copper aluminum indium oxide (Cu2AlInO4) [No. 166]; hybrid DFT (HSE06); bulk modulus 154 GPa
Pt3Al [Pm-3m]; AM05; density of states within about 0.2 eV of the Fermi level 0.686 states/eV per atom; mean Fermi velocity 3.838 10⁵ m/s
Pb4GeS2Se3 [R-3m]; HSE12s+SOC (remark: doubtful: the gap is so narrow that the bands may be crossed or inverted); calculated band gap 0.14 eV
O2 Si1 [No. 14], -3% biaxial strain in the (001) plane; DFT (PBEsol); static dielectric constant 3.9 [experiment: unstrained O2 Si1 (amorphous, silica glass): static permittivity = 3.8 (298 K)]
cesium scandium fluoride (Cs3ScF6) [No. 225]; DFT (PBEsol); density 4.225 g/cm³; mean distance to the nearest neighbour 2.367 Å; lattice constant a 9.571 Å; mean distance from the Sc site to its 6 nearest neighbours 2.013 Å
C28H10F8S4 [P21/c]; rVV10; calculated band gap 1.48 eV
ordered Ta0.5Nb0.5W3 [No. 123], +2% biaxial strain in the (001) plane; DFT (PBEsol); energy relative to the unstrained cell 19.01 meV/atom; mean in-plane stress, positive in tension 10.33 GPa
Bi1 Co2 Cu2 In2 Sb1 [No. 1], P1 order with 50% unlike pairs; hybrid DFT (HSE06); density of states within about 0.4 eV of the Fermi level 0.348 states/eV per atom
Ge13C [Imm2]; DFT (PBEsol); formation energy 0.16 eV/atom
C10H6O6 [No. 15], at 6 GPa; rVV10 (remark: doubtful); hole mass (harmonic mean over directions) 1.541 m_e
W2Ta2S5Te3 [P3m1]; rev-vdW-DF2; density of states within about 0.4 eV of the Fermi level 0.498 states/eV per atom
lanthanum silver sulfide (LaAg5S4) [No. 12]; DFT (r2SCAN); lattice constant a 8.166 Å; lattice constant b 14.09 Å; lattice constant c 4.259 Å; density 6.034 g/cm³; mean distance to the nearest neighbour 2.548 Å; β of the conventional cell 115.1 °
rubidium lead telluride (Rb2PbTe2) [No. 72]; hybrid DFT (HSE06) (remark: doubtful); electron effective mass 0.91 m_e
Sc3HfAg4 intermetallic [No. 139], I4/mmm order with 42% unlike pairs; DFT (r2SCAN); density of states within about 0.4 eV of the Fermi level 0.959 states/eV per atom; energy relative to the P4/mmm order 1.807 meV/atom
NbMo2CrN2 [P4mm], +2% biaxial strain in the (001) plane; SevenNet-0 (machine-learned potential); volume 12.2 Å³/atom
Y3Co2Zn4 [P-6]; r2SCAN+rVV10; formation energy -0.22 eV/atom